Simulation summary

Task: estimate the DFT-r2SCAN result for NbCu2O3 [P-1].
Answer: density 5.60 g/cm^3, decomposition energy ΔE_d (compound minus competing phases) 42 meV/atom and DOS at the Fermi level 0.06 per eV per atom

Q: What does r2SCAN+rVV10 give for DyAl2PBr6 [Ccce]?
A: The density is 3.77 g/cm^3 and the decomposition energy ΔE_d (compound minus competing phases) is 141 meV/atom.

Q: What does r2SCAN+rVV10 give for In2SnO5 [Cc]?
A: The density is 7.05 g/cm^3, the decomposition energy ΔE_d (compound minus competing phases) is 49 meV/atom and the energy of cohesion is 4.75 eV/atom.

Q: What does DFT-r2SCAN give for Co6AgAl [R-3m]?
A: The density is 8.35 g/cm^3, the decomposition energy ΔE_d (compound minus competing phases) is 230 meV/atom, the energy of cohesion is 4.26 eV/atom and the DOS at the Fermi level is 0.67 per eV per atom.

Task: estimate the DFT-r2SCAN result for BaRhI6 [P-1] (no spin).
Answer: density 4.50 g/cm^3 and energy of cohesion 2.80 eV/atom

Task: estimate the DFT-r2SCAN result for Ag3Sc2 [I4/mmm].
Answer: density 7.17 g/cm^3, energy of cohesion 3.59 eV/atom and DOS at the Fermi level 0.622 per eV per atom

Q: What does r2SCAN+U give for YFeSc2O6 [Pc]?
A: The density is 4.76 g/cm^3 and the decomposition energy ΔE_d (compound minus competing phases) is 35 meV/atom.

Q: What does DFT-r2SCAN give for AlMoVGe3 [C2]?
A: The density is 7.31 g/cm^3, the decomposition energy ΔE_d (compound minus competing phases) is 78 meV/atom, the energy of cohesion is 4.42 eV/atom and the DOS at the Fermi level is 0.59 per eV per atom.

Task: estimate the r2SCAN+rVV10 result for V2TiS7 [P21/m].
Answer: density 3.38 g/cm^3, decomposition energy ΔE_d (compound minus competing phases) 26 meV/atom, energy of cohesion 4.71 eV/atom and DOS at the Fermi level 0.24 per eV per atom

Q: What does r2SCAN+rVV10 give for CuAuSe [Cmme]?
A: The density is 9.63 g/cm^3, the decomposition energy ΔE_d (compound minus competing phases) is 153 meV/atom, the energy of cohesion is 3.52 eV/atom and the DOS at the Fermi level is 0.08 per eV per atom.

Q: What does DFT-r2SCAN give for NbMoMn4InSn [P4/mmm]?
A: The density is 8.12 g/cm^3, the decomposition energy ΔE_d (compound minus competing phases) is 60 meV/atom, the energy of cohesion is 3.85 eV/atom and the DOS at the Fermi level is 0.49 per eV per atom.

Q: What does r2SCAN+U give for TiV2O6 [Pmn21]?
A: The density is 4.48 g/cm^3 and the decomposition energy ΔE_d (compound minus competing phases) is 14 meV/atom.

Q: What does DFT-r2SCAN give for Cu2Mo2O5 [Pmm2]?
A: The density is 5.75 g/cm^3, the decomposition energy ΔE_d (compound minus competing phases) is 79 meV/atom, the energy of cohesion is 5.26 eV/atom and the DOS at the Fermi level is 0.21 per eV per atom.

Task: estimate the DFT-r2SCAN result for Lu2Ta5V3Fe20 [I-4m2].
Answer: density 10.26 g/cm^3, energy of cohesion 5.23 eV/atom and DOS at the Fermi level 0.729 per eV per atom

Task: estimate the DFT-r2SCAN result for Ba3Ge2 [R-3].
Answer: density 4.65 g/cm^3, energy of cohesion 3.39 eV/atom and DOS at the Fermi level 0.502 per eV per atom

Task: estimate the DFT-r2SCAN result for NbCa3O5 [P21/c].
Answer: density 4.13 g/cm^3, decomposition energy ΔE_d (compound minus competing phases) 61 meV/atom and energy of cohesion 6.10 eV/atom

Task: estimate the r2SCAN+rVV10 result for TaSc2S5 [P-3].
Answer: density 4.35 g/cm^3, decomposition energy ΔE_d (compound minus competing phases) 75 meV/atom, energy of cohesion 5.78 eV/atom and DOS at the Fermi level 0.38 per eV per atom

Task: estimate the DFT-r2SCAN result for Al3Pd2La [P6/mmm].
Answer: density 6.44 g/cm^3, decomposition energy ΔE_d (compound minus competing phases) -41 meV/atom, energy of cohesion 4.70 eV/atom and DOS at the Fermi level 0.42 per eV per atom

Task: estimate the DFT-r2SCAN result for Au5B3O12 [Pccm] (no spin).
Answer: density 8.30 g/cm^3, energy of cohesion 4.44 eV/atom and DOS at the Fermi level 0.21 per eV per atom

Task: estimate the DFT-r2SCAN result for Rh2MgCaO5 [Pnnm].
Answer: density 6.05 g/cm^3, decomposition energy ΔE_d (compound minus competing phases) 31 meV/atom and energy of cohesion 5.13 eV/atom

Q: What does DFT-r2SCAN give for ScZn2LiS4 [R3m]?
A: The density is 3.26 g/cm^3, the decomposition energy ΔE_d (compound minus competing phases) is 64 meV/atom and the energy of cohesion is 3.98 eV/atom.

Task: estimate the DFT-r2SCAN result for PrZn3MnN4 [P21/m].
Answer: density 6.62 g/cm^3, decomposition energy ΔE_d (compound minus competing phases) 28 meV/atom and DOS at the Fermi level 0.08 per eV per atom

Task: estimate the DFT-r2SCAN result for MoGa3O6 [Ia-3].
Answer: density 6.33 g/cm^3, decomposition energy ΔE_d (compound minus competing phases) 103 meV/atom and energy of cohesion 5.06 eV/atom

Q: What does r2SCAN+rVV10 give for As2Te3 [R3c]?
A: The density is 5.23 g/cm^3, the decomposition energy ΔE_d (compound minus competing phases) is 69 meV/atom and the energy of cohesion is 2.67 eV/atom.
As measured, As2Te3 (C2/m) has a cohesive energy of 2.64 eV per atom (heats of formation). As measured, As2Te3 (monoclinic, C2/m) has a density of 6.25 g/cm³.

Q: What does DFT-r2SCAN give for ordered Sc0.8In0.2N [I4/m]?
A: The density is 5.21 g/cm^3, the decomposition energy ΔE_d (compound minus competing phases) is 59 meV/atom and the energy of cohesion is 5.95 eV/atom.

Task: estimate the r2SCAN+U result for BaCo2RuO5 [P1].
Answer: density 6.19 g/cm^3, decomposition energy ΔE_d (compound minus competing phases) 51 meV/atom and DOS at the Fermi level 0.20 per eV per atom

Q: What does DFT-r2SCAN give for Ba3Ru2O7 [I4/mmm]?
A: The density is 6.99 g/cm^3, the decomposition energy ΔE_d (compound minus competing phases) is 10 meV/atom, the energy of cohesion is 5.41 eV/atom and the DOS at the Fermi level is 0.17 per eV per atom.

Task: estimate the DFT-r2SCAN result for Al4LaSi3 [P21/c].
Answer: density 3.31 g/cm^3, decomposition energy ΔE_d (compound minus competing phases) 80 meV/atom, energy of cohesion 4.24 eV/atom and DOS at the Fermi level 0.30 per eV per atom

Q: What does DFT-r2SCAN give for Mo2HfO5 [P21/c]?
A: The density is 8.14 g/cm^3, the decomposition energy ΔE_d (compound minus competing phases) is 110 meV/atom, the energy of cohesion is 6.48 eV/atom and the DOS at the Fermi level is 0.15 per eV per atom.

Task: estimate the DFT-r2SCAN result for IrMn2 [I4/mmm].
Answer: density 11.84 g/cm^3, decomposition energy ΔE_d (compound minus competing phases) 19 meV/atom, energy of cohesion 4.92 eV/atom and DOS at the Fermi level 0.33 per eV per atom

Task: estimate the r2SCAN+rVV10 result for HoGaBr6 [P21/c] (no spin).
Answer: density 4.48 g/cm^3

Task: estimate the r2SCAN+U result for RbMnO2 [I-42d].
Answer: density 4.23 g/cm^3, decomposition energy ΔE_d (compound minus competing phases) 138 meV/atom and DOS at the Fermi level 0.34 per eV per atom